Calculated properties

At the vdW-DF-C09 level, Lu8AsPS4 (Amm2) (on the lattice of Sc8AsPS4) shows a computed E_g of 0.00 eV.
At the PBEsol level, Sn3O4 (Pbam) shows a mean atomic volume of 15.8 A^3/atom.
According to r2SCAN, Rb2UO4 (Cmmm) has a lowest zone-center optical phonon frequency (negative if imaginary) of 48.93 cm⁻¹, a direction-averaged optical dielectric constant of 2.751 and an isotropically averaged refractive index n(λ → ∞) of 1.659.
According to HSE06+D3, CH4 (I-43m) has a computed E_g^dir of 9.453 eV and an optical transition energy (median) of 13.92 eV.
At the PBEsol+D3(BJ) level, Li4K2SbAs (Pmm2) (+2.25% biaxial strain in the (001) plane) shows a strain energy of 3.966 meV per atom and an average in-plane stress (tensile positive) of 1.267 GPa.
At the r2SCAN level, L12 TiAl3 (Pm-3m) (-2% uniaxial strain along [110]) shows a lowest zone-center optical phonon frequency (negative if imaginary) of 271.4 cm⁻¹.
According to WC, Heusler Co2MnGa (Fm-3m) (-2.4% uniaxial strain along [110]) has a μ_orb of the most magnetic element of 0.026 μ_B.
At the optB88-vdW level, MoW5Ta (Fmm2) shows a density of states within about 0.2 eV of the Fermi energy of 0.423 states/eV per atom.
According to optB88-vdW, CoFe (Pnma) has a density of states within about 0.2 eV of the Fermi energy of 1.223 states/eV per atom, a spin polarisation in the vicinity of the Fermi level of -34.25 % and a highest spin magnetic moment among all atomic sites of 2.478 μ_B. Experiment gives Fe0.5Co0.5 (B2, Pm-3m) an ordered moment of 3 μB (for Fe, ordered alloy, approximate value, polarised neutron diffraction).
According to LMBJ, beta-tridymite SiO2 (+1.2% shear strain between [1-100] and [0001]) (remark: doubtful) has a directionally averaged hole effective mass (harmonic mean) of 1.919 m_e.
At the r2SCAN level, ScKSSe (R3m) shows a VRH shear modulus G of 31.67 GPa, a Hill Young's modulus E_H of 78.22 GPa, a c11 of 97.51 GPa, a c12 of 27.21 GPa and a c13 of 26.55 GPa.
At the PET-OMat-S (machine-learned potential) level, LaLi3Sb2 (P-3m1) shows an enthalpy of formation of -0.88 eV/atom.